| crystal | symmetry | functional | result |
|---|---|---|---|
| Ga7CuRu2Fe2 | #5 | r²SCAN | rigidity modulus 38 GPa; Young's modulus E 105 GPa |
| Mn3SrO4 | #8 | r²SCAN+U | magnetic moment per atom 0.00 Bohr magnetons per atom |
| ReHfBa2N5 | #14 | r²SCAN | magnetic moment per atom 0.00 Bohr magnetons per atom |
| In2TeS5 | #14 | r²SCAN+rVV10 | theoretical density 4.42 g/cm3; energy above the convex hull of competing phases 29 meV/atom; cohesion energy 3.35 eV per atom |
| Bi3Ba | #12 | r²SCAN+rVV10 | formation energy -0.59 eV per atom |
| AlBe8Mn18Si27 | #99 | r²SCAN | magnetic moment per atom 0.00 Bohr magnetons per atom |
| Y4Mn3Co3Al2 | C2/m | r²SCAN | average volume per atom 18.3 Å^3/atom |
| WO7N2 | #113 | r²SCAN+rVV10 | magnetic moment per atom 0.00 Bohr magnetons per atom |